* a rearranged form of fluorinated α-Al2O3(1-102), with terminal F and bridging F, after adsorbing 4.9 HF per nm², 1.22 nm² cell: r2SCAN+rVV10 (remark: a rebuilt layer, which a real surface needn't reach; from a provisional projection) mean F-Al ICOHP for added F bonded to 2 Al -4.94 eV, mean BO(F–Al) by ICOBI, added F bonded to 2 Al 0.36